Calculated properties

With HSE06, we obtain for VIr2Co [P4/mmm] a density of states within about 0.4 eV of the Fermi level of 0.372 states/eV per atom.
Calculations on Mg5Rh4Ga2 [P-1] with PBEsol yield a density of states within about 0.4 eV of the Fermi level of 0.270 states/eV per atom.